Computed values

## BaSr3Ca2Mo2O12 in P-4m2
DFT-PBE results
remark: doubtful: the cell and its end members may not have kept one structure
energy of mixing from Ba2CaMoO6 and Sr2CaMoO6 in the Fm-3m structure: 0.930 meV/atom